Computed values

compound & system & theory & remark & result \\
\hline
an isolated pair of neutral Ne and Ni atoms & lowest electronic state found, head-on collision, by centre-of-mass energy & scalar-relativistic ωB97M-V & not checked against measurements & closest-approach distance at 1 eV 1.802 Å; closest-approach distance at 3 eV 1.536 Å; closest-approach distance at 10 eV 1.275 Å; closest-approach distance at 30 eV 1.061 Å; closest-approach distance at 100 eV 0.820 Å; closest-approach distance at 300 eV 0.599 Å \\
wurtzite Al0.67Sc0.33N with Y on 8.33% of the cation sites & (0001) film at -3% biaxial strain, one quasi-random Al28Sc16Y4N48 cell, uniform polarization reversal through the layered hexagonal structure & r²SCAN+rVV10 & - & ferroelectric polarization Ps along c, half of the total reversal 2P_s 120.8 μC/cm²; mean distance moved by the anions relative to the cations 1.214 Å; path-averaged Z* per anion -2.92 e \\
anatase TiO2 with 2 Mg for Ti and 4 Ta for Ti in 12 formula units & lowest arrangement found, stress-free & PBEsol & the same calculation in r2SCAN+rVV10 missed its lab check; these methods wrongly put other TiO2 phases below rutile & relative phase energy E − E(rutile) -38.6 meV per formula unit \\
Ti_5 on clean ZrN(100) & lowest-energy non-flat-lying structure & r²SCAN+rVV10 & - & shortest Ti-Ti distance in the cluster 2.45 Å; min. distance to a surface nitrogen atom 1.97 Å; total Bader charge of the cluster 1.07 e; μ_spin(cluster), Hirshfeld 0.3 Bohr magnetons; adhesion energy relative to the free cluster frozen in its supported geometry (positive = bound) 11.74 eV \\
superlattice built from repeated rutile TiO2/HfO2 (100) bilayers & monoclinic Pc, 2:2 cation planes per period, zero-stress geometry, ideal rutile frame & PBEsol on r²SCAN+rVV10 geometries & not checked against measurements & ⟨Z*aa⟩ of Ti 5.11 e; mean titanium dynamical effective charge along the b axis 5.87 e; average Born effective charge of Ti along the c axis 6.20 e; ⟨Z*aa⟩ of Hf 6.25 e; mean hafnium dynamical effective charge along the b axis 5.63 e; average Born effective charge of Hf along the c axis 6.22 e \\
monoclinic Ga2O3 & H_i–In_Ga complex, charge +1, at a 6-fold site of Ga, C1 symmetry, atom: the defect's H, with 1 O as neighbours & r2SCAN & - & Einstein frequency along the stiffest axis (all other atoms fixed) 3032 cm-1; Einstein-oscillator wavenumber ν̃_E for one atom vibrating along its second-stiffest axis in an otherwise rigid lattice 1192 cm-1; Einstein-oscillator wavenumber ν̃_E for one atom vibrating along its axis of smallest force constant in an otherwise rigid lattice 776 cm-1 \\
clean Ru(0001) & reaction [C4H11O3P]* + Ru(PhEt)(Et-chd) → [C4H11O3P]Ru(PhEt)* + Et-chd (Ru(PhEt)(Et-chd) = (1-ethyl-1,4-cyclohexadiene)(ethylbenzene)ruthenium) at a full inhibitor layer of butylphosphonic acid (bound by BuPO3H2 → PC4H10O3* + ½ H2; 5.7 per nm²), less one molecule per cell,, surface cell area 1.57 nm² & rev-vdW-DF2//r²SCAN+rVV10 & not checked against measurements; from a constrained structure, not a true saddle; the reference layer relaxed to a lower form & energy of the transition state with respect to the separated reactants 4.35 eV; surface reaction barrier starting from the adsorbed state 5.01 eV \\
F-substituted Cl:Si(100)-(2×1) (1.7 F/nm² replacing Cl, originally one Cl per dimer atom) & recoil ejection of F from the surface, outward normal impulse on the fluorine atom, bound to 1 surface silicon atom and recessed 0.44 Å from the highest atom, recoil energy 6.889 eV, one trajectory in a 1.18 nm² cell at 0 K & r²SCAN molecular dynamics & - & peak magnitude of the restoring force acting on the F recoil 4.14 eV/Å; outward normal displacement of F at peak force 0.45 Å; exit angle relative to the surface normal as the fluorine breaks free 18 degrees; E_kin,∥(F) on clearing the surface 0.07 eV; slab kinetic energy at the moment of F escape 0.34 eV; maximum substrate atom displacement at the moment of F escape 0.42 Å \\